DFT results

Formula  Space group  Functional  Remark  Enthalpy of formation [eV atom⁻¹]
CdBi₄Sb₄Se  R3m, No. 160  HSE  -  -0.05
Sr2IrNi  R3m  MACE-MPA-0 (machine-learned potential)  doubtful: it includes the strain energy of another functional's geometry  -0.22